First-principles data

* LaPbBi2 (space group P4/mmm): PET-OMat-S (machine-learned potential) formation enthalpy -0.5 eV atom⁻¹
* Hf3Mn2Pd (space group No. 123): RPA@r2SCAN formation enthalpy -0.4 eV atom⁻¹
* AgPS2 (space group P4mm): DFT (PBEsol) formation enthalpy -0.1 eV atom⁻¹
* CaLaAuGa (space group No. 216): HSE06 hybrid DFT (remark: doubtful: it includes the strain energy of another functional's geometry) formation enthalpy -0.7 eV atom⁻¹
* TiCuAl (space group No. 74): HSE06 hybrid DFT (remark: doubtful: it includes the strain energy of another functional's geometry) formation enthalpy -0.4 eV atom⁻¹
* Ti2Au4Cd3 (space group No. 164): LAK (remark: doubtful: it includes the strain energy of another functional's geometry) formation enthalpy -0.1 eV atom⁻¹
* Na2LaRuO6 (space group No. 225): MACE-MPA-0 (machine-learned potential) formation enthalpy -1.8 eV atom⁻¹
* ScNiO3 (space group No. 167): HSE06 hybrid DFT (remark: doubtful: it includes the strain energy of another functional's geometry) formation enthalpy -2.3 eV atom⁻¹
* Ru2NiSn3 (space group No. 65): DFT (PBEsol) formation enthalpy -0.2 eV atom⁻¹
* InGa5Sb3As3 (space group No. 25): SCAN (remark: doubtful: it includes the strain energy of another functional's geometry) formation enthalpy -0.2 eV atom⁻¹
* Fr3CuAg2Sb2 (space group No. 12): r2SCAN+D4+SOC (remark: doubtful: it includes the strain energy of another functional's geometry) formation enthalpy -0.3 eV atom⁻¹
* Mg6PbO8 (space group No. 225): RPA@r2SCAN formation enthalpy -2.5 eV atom⁻¹
* NaCrHfTe4 (space group No. 8), spins ferromagnetic: DFT (PBEsol) formation enthalpy -0.6 eV atom⁻¹
* Li2GeTe3 (space group No. 8), Cm order: r2SCAN meta-GGA formation enthalpy -0.5 eV atom⁻¹
* TaO (space group No. 129): HSE06 hybrid DFT (remark: doubtful: it includes the strain energy of another functional's geometry) formation enthalpy -1.7 eV atom⁻¹
* Fe7Ru (space group No. 225): OFR2 (remark: doubtful: it includes the strain energy of another functional's geometry) formation enthalpy 0.2 eV atom⁻¹
* Ba2BiNbO6 (space group C2/m): SevenNet-0+D3(BJ) (machine-learned potential) formation enthalpy -2.5 eV atom⁻¹
* Zr4Mg (space group C2/m): PET-OMat-S (machine-learned potential) formation enthalpy 0.1 eV atom⁻¹
* AuBi2F8 (space group No. 12): DFT (PBEsol) formation enthalpy -1.9 eV atom⁻¹
* TiRuIr2Si5 (space group No. 156): MS2 (remark: doubtful: it includes the strain energy of another functional's geometry) formation enthalpy -0.4 eV atom⁻¹
* LiCdInTe2Se (space group No. 1), P1 order with 50% unlike pairs: PET-OMAD-S (machine-learned potential) formation enthalpy -0.6 eV atom⁻¹
* CsRbAu6Se4 (space group No. 8): r2SCAN meta-GGA formation enthalpy -0.4 eV atom⁻¹
* In2PbZrO6 (space group R3): DFT-LDA (remark: doubtful: it includes the strain energy of another functional's geometry) formation enthalpy -2.3 eV atom⁻¹
* TiMoNiSi3 (space group Amm2): DFT (PBEsol) formation enthalpy -0.4 eV atom⁻¹
* Y4Sb3Bi (space group No. 65): HSE06 hybrid DFT (remark: doubtful: it includes the strain energy of another functional's geometry) formation enthalpy -1.3 eV atom⁻¹
* Nb3Mo5 (space group No. 123): HSE06 hybrid DFT formation enthalpy -0.1 eV atom⁻¹
* Sn3SSe3Te2 (space group P3m1), P3m1 order with 0% unlike pairs: HSE06+D3(BJ) (remark: doubtful: it includes the strain energy of another functional's geometry) formation enthalpy -0.3 eV atom⁻¹
* CdAt2 (space group No. 122): PET-MAD-S 1.6 (machine-learned potential) (remark: doubtful: it relaxed to a cell whose proportions differ from the given one's by over 8%) formation enthalpy -0.7 eV atom⁻¹
* Sc4BSb2 (space group No. 139): PET-OMAD-S (machine-learned potential) formation enthalpy -0.8 eV atom⁻¹
* CdOsBr6 (space group No. 148): SevenNet-0 (machine-learned potential) formation enthalpy -0.5 eV atom⁻¹
* CsNa2Bi (space group R3m): vdW-DF3-opt1 (remark: doubtful: it includes the strain energy of another functional's geometry) formation enthalpy -0.4 eV atom⁻¹
* CuAl (space group No. 63): DFT-LDA (remark: doubtful: it includes the strain energy of another functional's geometry) formation enthalpy -0.2 eV atom⁻¹; vs experimental value: CuAl (η2, C2/m): formation enthalpy -39.9 kJ/mol, or -0.207 eV/atom